rhombohedral TiSiC2(11-20) surface (R3m, no. 160), 6.4 Å film by PBE → E_vac − E_CBM 3.48 eV